DFT results

Crystal	Space group	Case	Functional	Remark	Result
(Mg, Zr)-codoped w-AlN with Mg on 16.7% and Zr on 16.7% of cation sites	-	(0001) film at -2% biaxial strain, one quasi-random Al32Mg8Zr8N48 cell	r2SCAN+rVV10	-	volume/cation 22.47 Å3; axial ratio c/a 1.616; mean wurtzite u value 0.3817; mean of the two in-plane normal stresses (positive in tension) -6.9 GPa
methylated a-SiO2 representing SiOCH, with surface densities of 2.8 nm⁻² for Si-CH3 and 1.4 nm⁻² for OH	-	reaction O-H* + Ru(EtCp)2 → O-Ru(EtCp)* + EtCpH (Ru(EtCp)2 = bis(ethylcyclopentadienyl)ruthenium) at a full inhibitor layer of octylphosphonic acid (bound by OctPO3H2 + OH* → PC8H18O3* + H2O; 0.7 per nm²), 1.45 nm² cell, gas at 10 Pa	transition-state theory on optB88-vdW//r2SCAN+rVV10	not checked against measurements; one patch of a glass that a learned potential made; the slab may have a lower form; with estimated vibrations	log10[k(250 °C)/s⁻¹] for the adsorbed precursor state reacting -7.9
α-Si3N4	P31c, trigonal	Mg dopant on a Si site, on the 6c site with 4 N neighbours at a mean 1.73 Å, with the pure elements as reservoirs	rev-vdW-DF2 with HSE06 band edges	not checked against measurements	formation energy with the Fermi level at midgap 1.70 eV; energetically most favorable charge state, Fermi level halfway between VBM and CBM -2 e
reaction of adsorbed Al(CH3CH(CH2)CH3)2 with adsorbed CoCl2 to give adsorbed Al(CH3CH(CH2)CH3)2Cl and CoCl on the Al/Co-terminated (110) surface of CoAl	-	-	harmonic transition-state theory on optB88-vdW//rev-vdW-DF2	the same calculation in rev-vdW-DF2 missed its lab check on barriers; the program warned about an electronic state; the barrier may be too low, as DFT didn't follow the whole path	log10 of the site-normalized forward rate constant in s⁻¹ at unit coverages, 200 °C 9.0; log10 of the site-normalized forward rate constant in s⁻¹ at unit coverages, 300 °C 9.7; log10 of the site-normalized forward rate constant in s⁻¹ at unit coverages, 400 °C 10.1; log10 of the reverse rate constant in s⁻¹ at 300 °C, per site at unit coverages 6.8
exchange reaction MoF6(g) + TiCl4(g) → MoClF5(g) + TiCl3F(g)	-	-	CCSD(T)//ωB97X-D3(BJ)	not checked against measurements	enthalpy change from reactants to products at 298 K 9.8 kJ mol⁻¹
gas-phase ion-pair formation e⁻ + ZrCpBr → ZrBr⁺ + Cp⁻ + e⁻	-	-	PBE0-D3(BJ)//ωB97X-D3(BJ)	not checked against measurements	0 K thermochemical threshold energy 9.77 eV
F_O in amorphous In-Ga-Zn-O (In:Ga:Zn = 2:1:3)	-	at an O site originally bonded to Ga at 1.89 Å, In at 2.09 Å, In at 2.19 Å, Fermi level at the conduction band minimum, against ½F2 and ½O2	DD-PBE0	a learned potential made the glass; not checked against measurements; one site in one model; may include the glass's own relaxation	E_f (q = -1) 0.64 eV
clean GaN(10-10)	-	O atom (in Cl2MoO2; bonded to Mo) of reacted MoO2Cl2 (split into ClMoO2 (on Ga and N) and Cl (on Ga)), coverage 1.01 per nm²	PBEsol ΔSCF on r2SCAN+rVV10 geometries	its lab check passed, but had no case like this; other products may be lower; less sure, as electrons probably drifted into a level that the hole pulls down	O 1s core ionization energy (relative to the vacuum level of the surface with no adsorbate, calibrated using one experimental peak) 536.12 eV
clean Cu(111)	-	reaction [C6H6N]* + Hf(OiPr)4 → OiPr* + [C6H6N]Hf(OiPr)3 (Hf(OiPr)4 = tetraisopropoxohafnium) at a full inhibitor layer of aniline (bound by aniline → C6H6N* + ½ H2; 5.4 per nm²), less one molecule per cell,, 1.48 nm² cell, gas at 10 Pa	transition-state theory on rev-vdW-DF2//r2SCAN+rVV10	not checked against measurements; a surface atom is drawn up, over an unknown barrier; an inhibitor lifts off the surface, over an unknown barrier; from a constrained structure, not a true saddle; with estimated vibrations	log10[k(250 °C)/s⁻¹] for the adsorbed precursor state reacting -14.7
nitrogen substituting for oxygen in amorphous indium gallium oxide with In:Ga = 1:1	-	at an O site originally bonded to Ga at 1.88 Å, Ga at 1.90 Å, In at 2.18 Å, Fermi level at the conduction band minimum, against ½N2 and ½O2	DD-PBE0	a learned potential made the glass; not checked against measurements, and a related check on crystals missed; one site in one model; may include the glass's own relaxation	E_f (q = +1) 5.17 eV; E_f (q = -1) 3.13 eV
wurtzite CdSe	P6_3mc, hexagonal	interstitial Mo atom	HSE06	a lower state may be missing; spin-orbit coupling matters here, and is left out; less sure for a partly filled d or f shell; this method missed its lab check	(+3/+2) level relative to the valence band maximum 0.82 eV; (+3/+2) level's depth below the conduction band minimum 0.76 eV; (+2/+1) level relative to the valence band maximum 1.41 eV; (+2/+1) level's depth below the conduction band minimum 0.17 eV
electron-induced dipolar dissociation of gaseous FCN into CF⁻ and N⁺	-	parent molecule: cyanogen fluoride	r2SCAN-D4//ωB97X-D3(BJ)	not checked against measurements	0 K thermochemical threshold energy 21.23 eV
first intermediate in the aqueous cleavage of the Ge-O bond of GeCl2(OH)-OGeH3 (a cluster model of GeO2) by HF with H3O⁺	-	3 further explicit waters, etchant at 1 mol/L, its parts already together, associative path; at this point: adduct	B3LYP-D4/C-PCM	-	Ge-O bond distance (bond to the leaving group) 1.793 angstrom; Ge–F distance to the incoming group 1.858 angstrom; angle subtended at the central atom by the added group and the leaving group 90 °
gaseous MoBr2(CO)3⁺	-	doublet, cation of: dibromotricarbonylmolybdenum	ωB97M-V//ωB97X-D3(BJ)	-	electronic energy of the quartet relative to the doublet 0.32 eV
NaTl-type LiZn	Fd-3m, cubic	r2SCAN structure	HSE06 + Boltzmann transport with a constant mean free path	not checked against measurements	transverse Lorentz-force magnetoresistance Δρ/ρ (mean over three axes, B × MFP = 100 T nm) 0.46 %; transverse Lorentz-force magnetoresistance Δρ/ρ (mean over three axes, B × MFP = 1000 T nm) 17 %; orbital contribution to the longitudinal magnetoresistance at Bλ = 100 T nm, averaged over x, y and z 0.28 %; orbital contribution to the longitudinal magnetoresistance at Bλ = 1000 T nm, averaged over x, y and z 8.9 %
amorphous InGaZnO4 of low density (5.53 g/cm³)	-	Zn atom (neighbours O at 1.98, 2.03 and 2.09 Å; H at 1.71 Å; nearest metal Zn at 3.02 Å; 1.71 Å from the defect) at an O vacancy holding one H (charge -1; as H on metal; the missing O was bonded to 1 In, 1 Ga and 1 Zn; nearest metals Zn at 1.8 Å, In at 2.4 Å, Ga at 2.8 Å, In at 2.9 Å and Zn at 3.0 Å)	r²SCAN	not checked against measurements; a learned potential made the glass; metals trap two of the electrons, and in HSE06 such forms are almost never as stable as charge +1; includes a lasting rearrangement of the glass; without the cell's charged background, about 0.2 eV higher per unit of positive charge; with the core hole its sign may differ	ΔEB(Zn 1s, initial state) with respect to the pristine-film Zn average 0.74 eV; change in the atom's initial-state Zn 1s binding energy on introducing the defect 0.46 eV
individual Re atom on a free-standing 1H-WS2 membrane with a single-atom W vacancy	-	-	HSE06+rVV10 on r2SCAN+rVV10 geometries	the same calculation in r2SCAN+rVV10 missed its lab check; a second code binds it more weakly	binding strength at the deepest site, measured from the isolated atom (positive if bound) 13.22 eV
HfO2 (monoclinic, P21/c)	-	clamped to the polar phase's (001) plane at 0% biaxial strain, in its own lowest orientation	r²SCAN	not checked against measurements	mean static relative permittivity at constant strain 17.7; static εzz at fixed strain, z along the film normal, the long axis along z and the twofold axis normal to z 14.9; orientationally averaged ε∞ 4.58; lowest eigenvalue of the clamped static dielectric tensor 14.5; intermediate principal low-frequency dielectric constant at constant strain, ionic plus electronic 19.0; maximum principal static dielectric constant, strain-clamped 19.6
bare W(110)	-	reaction APTES → Si(OEt)2(C3H8N)* + OEt* (APTES = (3-aminopropyl)triethoxysilane), 1.13 nm² cell	RPBE//r2SCAN+rVV10	r2SCAN+rVV10 missed its lab check on barriers	apparent activation energy relative to the separated reactants 0.30 eV; highest energy barrier from a minimum lying on the path itself 0.16 eV
bare NiAl(110) versus amorphous HfO2 with 6.7 OH per nm²	-	initial uptake of MoO2Cl2 with no inhibitor, precursor at 10 Pa	transition-state theory on optB88-vdW//r2SCAN+rVV10 (no better than guessing on published processes)	r2SCAN+rVV10 missed its lab check on sticking probabilities; first steps on ideal surfaces, not a film's selectivity; one patch of a glass that a learned potential made; this approach missed its lab check on selectivity; uptake on NiAl(110) may be too high	log₁₀ of the uptake selectivity ratio, NiAl(110) over HfO2, at 250 °C 0.0; log₁₀ of the uptake selectivity ratio, NiAl(110) over HfO2, at 400 °C -0.7
polar orthorhombic (Pca21) ZrO2 with Ba on 3.12% of the cation sites and compensating vacancies on 1.56% of the O sites	-	(001) film at 0% biaxial strain, one quasi-random Zr31BaO63 cell	PBEsol	not checked against measurements	a 5.276 angstrom; lattice parameter b 5.052 angstrom; c 5.098 angstrom
V_O defect in amorphous In-Zn oxide, In/Zn = 1/5	-	150-atom sample no. 2	r²SCAN	a learned potential made the glass; not checked against measurements; a lower path may be missing	migration energy for long-range transport measured from the global-minimum site, charge state +2 1.69 eV
Se atom occupying the N lattice site of a freestanding h-BN single layer	-	-	rev-vdW-DF2	the conduction band edge is a weakly bound state; such values missed their lab check	(+1/0) level's depth below the conduction band minimum 2.16 eV; (0/-1) level's depth below the conduction band minimum 0.72 eV
thermal atomic layer deposition of molybdenum on the Mo(110) surface using sequential pulses of Mo(EtCp)2H2 and O3	-	doses: 10 Pa for 2 s then 100 Pa for 10 s, with 5 s purges	a mean-field microkinetic model on rev-vdW-DF2 (worse than guessing on published processes)	this model missed its lab check; the precursor already loosens a ligand as it lands; the model has no sink for the precursor's carbon, so any that stays limits growth; saturation is unsure, as dense layers rebuild the surface; no growth of Mo, with solid MoO2 favoured; that may be false, as this functional puts deposition too far uphill	net growth per cycle (GPC) of Mo at 100 °C 0.00 atoms/nm²; net growth per cycle (GPC) of Mo at 200 °C 0.00 atoms/nm²; net growth per cycle (GPC) of Mo at 300 °C 0.00 atoms/nm²